La-Ni-Cu compound LaNi6Cu6 [C2/m, no. 12], neutral copper vacancy (site 2 of 3), 26-atom supercell, referenced to the pure elements
functional: LDA
remark: doubtful: it includes the strain energy of another functional's geometry
defect formation energy: 1.43 eV

NaLiSn2Br6 (sodium lithium tin bromide) [R3, no. 146], neutral bromine vacancy (site 2 of 2), 30-atom supercell, referenced to the pure elements
functional: r2SCAN
remark: doubtful: it includes the strain energy of another functional's geometry
defect formation energy: 2.90 eV